GePb4Te5 (R-3m, No. 166) was studied in r2SCAN+rVV10, where its density ρ equals 7.86 g/cm³, its energy above the lowest-energy combination of other phases equals 26 meV/atom and its cohesive energy (E_coh) equals 3.28 eV atom⁻¹.
Cu3PS2Se2 (Pmn21, No. 31) was studied in r²SCAN, where its density ρ equals 4.94 g/cm³, its energy above the lowest-energy combination of other phases equals 19 meV/atom and its cohesive energy (E_coh) equals 3.52 eV atom⁻¹.